First-principles data

r2SCAN+rVV10 predicts that the (100) surface of ReTeS (F-43m) has a surface energy γ of 0.78 J m⁻².

r2SCAN+rVV10 gives ThZr2Se3S3 (C2/m) a net spin moment of 0.00 μB/atom.

optB86b-vdW predicts that carbon dioxide (C2) has an enthalpy of formation of -1.03 eV/atom.

r2SCAN+rVV10 gives Sc4MnCo6Si (P-3m1) a largest site-resolved magnetic moment of 2.94 μ_B and a magnetisation μ_0M of 0.18 T.

DFT (r2SCAN) predicts that EuCo2C2 (I4/mmm) has a modulus of rigidity of 90 GPa and a modulus of elasticity of 227 GPa.

DFT (r2SCAN) predicts that Ru2O5 (C2/c) has a bulk modulus B_0 of 170 GPa.

r2SCAN+U gives YCu3InTc3O12 (R-3) a cell volume per atom of 10.9 Å³ per atom.

r2SCAN+rVV10 gives the (100) surface of V4Pd (I4/m) a vacuum work function of 4.02 eV.

DFT (r2SCAN) gives ScNi4Si3 (Cmcm) a cell volume per atom of 12.5 Å³ per atom.

DFT (r2SCAN) predicts that the (11-3) surface of Cu3GeO4 (C2/m) has a surface energy γ of 0.94 J m⁻².

r2SCAN+rVV10 gives BiAlSe2F4 (Cmme) a net spin moment of 0.00 μB/atom.

DFT (r2SCAN) predicts that SrCu2F6 (Fmmm) has a density of 4.51 g/cm³, an energy relative to competing phases of 105 meV atom⁻¹ and an atomization energy per atom of 4.19 eV/atom.

hybrid DFT (HSE06) gives barium tantalum oxynitride (Pmc2_1) a theoretical smallest direct gap of 2.35 eV.

DFT (r2SCAN) predicts that PdSi6 (C2/m) has a cell volume per atom of 18.8 Å³ per atom.

DFT (r2SCAN) gives GeMoO4 (Cc) an enthalpy of formation of -1.94 eV/atom.

G0W0 with spin-orbit coupling gives In2TeSe2 (I4_1md) a theoretical VBM–CBM gap of 2.48 eV.

DFT (r2SCAN) predicts that SrFeAsO (P4/nmm) has a net spin moment of 0.00 μB/atom.

DFT (r2SCAN) predicts that BeB2O4 (P2_1/m) has an enthalpy of formation of -2.67 eV/atom.

DFT (r2SCAN) predicts that SrGeO2 (P2_1) has a net spin moment of 0.00 μB/atom.

DFT (r2SCAN) predicts that Mg3B2N4 (Immm) has a net spin moment of 0.00 μB/atom.

DFT (r2SCAN) gives TiMnP (Pnma) a theoretical VBM–CBM gap of 0.00 eV.

DFT-PBEsol predicts that VRh2Be (Fm-3m) has a bulk modulus B_0 of 244 GPa.

DFT (r2SCAN) predicts that Cd3Ti5N4 (P6_3/mmc) (plane: (0 0 1), along: 1 0 0) has a (001)[100] ideal shear strength of 3.8 GPa and a shear strain γ at the maximum of the stress–strain curve of 6 %.

r2SCAN+rVV10 gives Ni3AgAs3 (P2_1/m) a cell volume per atom of 14.6 Å³ per atom.